{"formula": "cubic AlGa3P4", "sg": "P-43m", "case": "point defect B_i, an ordered alloy", "xc": "r²SCAN", "shortest B–P bond length, q = +3 [Å]": 1.97, "shortest B–P bond length, q = +1 [Å]": 1.88, "shortest B–P bond length, q = 0 [Å]": 1.88, "shortest B–P bond length, q = -1 [Å]": 1.82}